{"formula": "bare monoclinic HfO2(-111)", "case": "one impact of a neutral 50 eV Ar atom, incident along the normal, aimed at a point 0.1 Å from the middle of the widest gap between the top atoms, on a line that passes 0.30 Å from O 2.0 Å below the top and 1.78 Å from Hf 1.5 Å below the top, slab at 0 K", "xc": "r²SCAN molecular dynamics", "remark": "not checked against measurements; one trajectory, not a mean", "relaxed depth of the Ar that stays (below the host's highest atom, negative above it) [Å]": 2.5, "distance from the Ar that stays to the nearest O atom (after relaxing) [Å]": 2.51, "number of the slab's bonds left broken (between the atoms that remain, after relaxing)": 10, "number of new bonds in the slab (between the atoms that remain, after relaxing)": 8}